Calculated properties

Task: estimate the PBEsol result for a Hf_Zn center in zincite (zinc monoxide) (charge +2).
Answer: interatomic separation r(Hf-O) for the 4 O atoms closest to Hf 1.96 Å and Hf–O bond-stretching stiffness for each of the 4 O atoms closest to Hf 17.1 eV/Å²